Crystal, Symmetry, Functional, Estimated energy of Ce³⁺'s 5d-4f emission [eV]
LiGd2SiB3O10, P21, "an estimate of Ce³⁺'s light (r2SCAN+U ΔSCF and a learned potential's force constants, scaled to measurement)", 3.24